Computed values

[DFT-PBEsol] Nb5 Ta2 (#166), (0001) surface plane, film thickness 19.9 Å: density of states within about 0.2 eV of the Fermi level = 1.284 states/eV per atom
[OFR2] Bi1 F2 Sr2 (#139), neutral Sr-site vacancy, periodic cell with 25 atoms: density of states within about 0.4 eV of the Fermi level = 0.193 states/eV per atom
[WC] In1 Ru2 Ta1 (#225), (110) surface plane, film thickness 8.9 Å: theoretical band gap = 0.00 eV
[DFT-HSE06] Hf5Si3 (P-31m), Na substituting for Hf (8-fold site), 1 in 30: density of states within about 0.4 eV of the Fermi level = 0.383 states/eV per atom
[BEEF-vdW] kesterite-type Cu2ZnSnS4, Sn-site Be, sublattice concentration 1/4 (remark: doubtful: the moment doesn't fit the electron count, so bands are partly filled on this k-mesh): net spin moment of the cell = 0.618 μB, largest spin moment on one atom = 0.066 μB
[DFT-r2SCAN] Ga1 In6 Se1 Te6 (#8), neutral Ga antisite on the Te site (site 1 of 6), 42-atom host supercell, chemical potentials taken from the elemental phases (remark: doubtful: it includes the strain energy of another functional's geometry): defect formation energy = 0.33 eV
[DFT-PBEsol] AgSn2Sb3 (Cc), neutral Sb vacancy (site 3 of 3), 36-atom cell: mean outward shift of the defect site's first shell of neighbours = -0.392 Å, largest shift of a host atom = 0.935 Å
[DFT-HSE06] As4 B1 Ga1 In2 (#25), As-site N (next to 2 B), sublattice concentration 1/16 (remark: doubtful: it includes the strain energy of another functional's geometry): substitution energy = 0.58 eV